First-principles data

| Crystal | Case | Method | Remark | Isotropic ⁵¹V hyperfine coupling a [MHz] | Axial ⁵¹V hyperfine coupling b (A∥ = a + 2b) [MHz] |
|---|---|---|---|---|---|
| monoclinic hafnium dioxide | vanadium-on-Hf substitution, charge 0, spin 1/2, about C1 symmetry, nucleus: V with 7 O at 1.84 to 2.34 Å, part of the defect and with the most spin | HSE06 | transition-metal guests' couplings missed their lab check; the orbital term is left out, and may be large | -130 | 99.4 |
| 4H-silicon carbide | pair made of a B-on-Si substitution and a vanadium-on-Si substitution, 4H polytype, charge -1, spin 1/2, on the hexagonal site of Si and the quasi-cubic site of Si, about C1 symmetry, nucleus: V with 4 C at 1.95 to 2.02 Å, part of the defect and with the most spin | PBEsol on HSE06 geometries | transition-metal guests' couplings missed their lab check; the orbital term is left out, and may be large | -57.2 | -68.5 |